{"compound": "NaPt3Si2", "space_group": "Imm2", "system": "temperature: 1200", "method": "PET-MAD, by classical dynamics", "mean linear thermal expansion from 300 K to 1200 K in dynamics under a universal potential [10⁻⁶/K]": 17.9}
{"compound": "TmCuGa", "space_group": "Imm2", "system": "temperature: 1200", "method": "PET-OMat, by classical dynamics", "mean linear thermal expansion from 300 K to 1200 K in dynamics under a universal potential [10⁻⁶/K]": 19.0}
{"compound": "Sc6RhTe2", "space_group": "P-62m", "system": "temperature: 1200", "method": "PET-OMat, by classical dynamics", "mean linear thermal expansion from 300 K to 1200 K in dynamics under a universal potential [10⁻⁶/K]": 15.7}
{"compound": "Ti6Ni7Ga16", "space_group": "Fm-3m", "system": "temperature: 1200", "method": "PET-MAD, by classical dynamics", "mean linear thermal expansion from 300 K to 1200 K in dynamics under a universal potential [10⁻⁶/K]": 17.4}